When Sb_Si at a Si dangling-bond site backed by three O atoms near the SiO₂/4H-SiC{0001} interface (4.6 Å from interface 1 on the amorphous SiO₂ side, Si-face (0001) 4H-SiC/SiO₂ interface) is calculated with HISS (remark: one site in one model; not checked against measurements), the passivation reaction energy (negative if exothermic) exchanging atoms with rhombohedral Sb and Si (Fermi level at mid-gap of 4H-SiC) is 2.06 eV.